Computed values

formula  symmetry  case  method  remark  result
TaNbSn  I4mm  (100) surface, 3.5 Å film  r2SCAN  doubtful  DOS within ~0.2 eV of EF 0.601 states/eV per atom
Ir₃Rh₅  P4/mmm  -  PBEsol  -  DOS within ~0.2 eV of EF 1.083 states/eV per atom; Voigt–Reuss–Hill shear modulus 200.6 GPa; Hill-averaged Young's modulus 499.8 GPa; c11 623.0 GPa; c12 143.3 GPa; c13 223.7 GPa
V3B3C  Cmcm  (001) surface, 4.4 Å film  r2SCAN  -  DOS within ~0.2 eV of EF 0.514 states/eV per atom
Ni₅Ge  C2/m  (100) face, 3.7 Å film  r2SCAN  -  DOS within ~0.2 eV of EF 0.881 states/eV per atom; spin polarization near EF -67.50 %; maximum site-projected spin moment 0.615 μB